DFT results

[r2SCANh] CaInVF6 (P312): largest spin moment on one atom = 1.658 μB
[DFT (LDA)] CaTiNbIr2 (I-4m2, tetragonal): density of states within about 0.2 eV of the Fermi level = 0.623 states/eV per atom
[AM05] SnZrCl6 (R-3, rhombohedral): lowest optical phonon at the zone centre (negative if imaginary) = 43.21 cm⁻¹
[PET-MAD-S 1.6 (machine-learned potential)] Na2BaS2 (P-3m1, trigonal): energy of formation = -1.77 eV/atom
[PET-OMat-S (machine-learned potential)] BeCd2Te3 (P3m1, trigonal): energy of formation = -0.35 eV/atom
[DFT-PBEsol] ordered TaMo0.5W1.5 (Cmmm, orthorhombic): longitudinal speed of sound in a polycrystal = 4.950 km/s, transverse speed of sound in a polycrystal = 2.526 km/s, elastic Debye temperature = 333.2 K
[RPA@r2SCAN] RbNa5H6 (P-62m, hexagonal): energy of formation = -0.23 eV/atom
[DFT-PBEsol] Ba2SnSbO6 (Fm-3m, cubic): density of states within about 0.2 eV of the Fermi level = 0.084 states/eV per atom, shear modulus (Hill average) = 84.14 GPa, Young's modulus (Hill average) = 211.3 GPa, elastic constant C11 = 272.0 GPa, elastic constant C12 = 80.11 GPa, elastic constant C44 = 77.07 GPa
[DFT (r2SCAN)] TaW2Si6 (C222, orthorhombic): phonon-limited resistivity at 300 K = 39.3 μΩ cm
[PET-MAD-S 1.6 (machine-learned potential)] Cd6SSe4Te (P3m1, trigonal): shear modulus (Hill average) = 15.38 GPa, Young's modulus (Hill average) = 41.64 GPa, elastic constant C11 = 69.42 GPa, elastic constant C12 = 38.12 GPa, elastic constant C13 = 33.87 GPa, elastic constant C33 = 76.39 GPa
[WC] ZrTiZn (I4mm, tetragonal): density of states within about 0.2 eV of the Fermi level = 1.126 states/eV per atom, mean Fermi velocity = 2.705 10⁵ m/s
[vdW-DF-cx] ordered LiI0.5Br0.5 (I-42d, tetragonal): calculated band gap = 4.51 eV